Simulation summary

Compound; Symmetry; Case; Method; Remark; Result
LuVS4; I41/amd, no. 141; [110] axis strained by -3%, remaining dimensions unchanged; RPBE; -; hole effective mass (harmonic mean over directions) 1.192 mₑ
LaZrBr2; -; atomically thin sheet, isotropic in-plane strain of +3.6%; DFT-LDA; -; electronic density of states near the Fermi level (within about 0.2 eV) 1.264 states/eV per atom
CuAu-type In0.5Ga0.5P; -; -; DFT (PBE); -; "density 4.347 g cm⁻³; mean nearest-neighbour distance 2.449 Å; lattice parameter a 4.042 Å; lattice parameter c 5.763 Å; ⟨d_NN⟩ (P site, 4-fold coordination) 2.484 Å"
CdZnSeTe; P3m1, no. 156; (0001) plane strained biaxially by -1%; Stillinger-Weber (force field); -; lowest zone-centre optic mode frequency (negative when imaginary) 69.08 cm-1
Pb3ZrTi2O9; Pm, no. 6; sheared by +3% between the [100] and [010] axes; rSCAN; -; calculated band gap E_g 2.47 eV
GaAlAsP; Cm, no. 8; [100] axis strained by +3%, remaining dimensions unchanged; HSE06@PBE; -; calculated minimum direct energy gap 2.056 eV
WSTe; R3m, no. 160; (0001) plane strained biaxially by -0.5%; HSE06@PBE; -; calculated minimum direct energy gap 1.933 eV
Hf3SnO8; I212121; -; MS2; doubtful: it includes the strain energy of another functional's geometry; configurational energy (C222 ordering taken as zero) -1.174 meV/atom